DFT results

Compound; System; Functional; Remark; Result
gaseous AlCl2(NH3); name: amminedichloroaluminium; ωB97X-D3(BJ); -; "Al-Cl distance (center to ligand) 2.144 Å; Al-N distance 2.047 Å; Cl-Al-Cl angle 114 degrees; Cl-Al-N angle 96 degrees"
wurtzite AlN containing 4.17 at.% scandium relative to total cations; 0 GPa, Al₄₆Sc₂N₄₈ quasirandom supercell, single configuration; DFT (PBEsol); -; "lattice constant a 3.131 Å; lattice constant c 4.991 Å"
zincblende gallium phosphide; gallium vacancy (V_Ga), lowest-energy structure taken separately for each charge; DFT (r2SCAN); not checked against measurements; isotropic principal value of the elastic dipole (positive if it expands the crystal) (charge -3, Fermi level at the valence band top) -6.4 eV
reaction W((CH3)3CN)2(N(CH3)2)* → W((CH3)3CN)2* + N(CH3)2* on Si-terminated tetragonal WSi2(112); -; r²SCAN+rVV10//rev-vdW-DF2; "the same calculation in rev-vdW-DF2 missed its lab check; the barrier may be too low, as DFT didn't follow the whole path"; activation barrier from the adsorbed reactant 0.40 eV
the reaction MoOF4* + Zn* → MoOF3* + ZnF* on Mo(110); -; RPBE//rev-vdW-DF2; this method puts whole depositions too far uphill; reaction energy (each species adsorbed separately) -0.55 eV
2H-tungsten diselenide; substitutional barium on the tungsten site (Ba_W); r²SCAN+rVV10 with HSE06 band edges; -; "transition level above valence band (-1/-2) 1.01 eV; transition level below conduction band (-1/-2) 0.49 eV"
aqueous [Cu(NH₂OH)(H₂O)₅]²⁺ ion; "octahedral, doublet, ligand bound by 1 amine N, protonated at O on N; ligand, in any protonation state: hydroxylamine"; ωB97M-V/SMD//B3LYP-D4 with no outer waters; -; "HOMO energy -10.928 eV; LUMO energy (may be a diffuse state) -1.039 eV; continuum solvation energy -919.3 kJ/mol; dipole moment (about the center of mass) 5.02 D"
formation of surface-bound CHCHCHCC from adsorbed cyclo[CCCHCHCH] on the Si termination of PtSi(011) (lattice constants b < a < c); -; harmonic transition-state theory on r²SCAN+rVV10//rev-vdW-DF2; "the same calculation in rev-vdW-DF2 missed its lab check on barriers; the surface itself rearranges"; log10 of the backward rate constant in s⁻¹ (300 °C) -1.8